{"formula": "single magnesium adatom at an A-type step, with its square microfacet, on Au(111)", "xc": "r2SCAN+rVV10", "remark": "the adatom is metastable, as it's lower once it enters or rearranges the surface", "nearest-neighbour distance to Au at the foot of the step [Å]": 2.65, "Bader partial charge at the base of the step [e]": 1.53, "absolute Hirshfeld spin moment at the foot of the step [μB]": 0.00}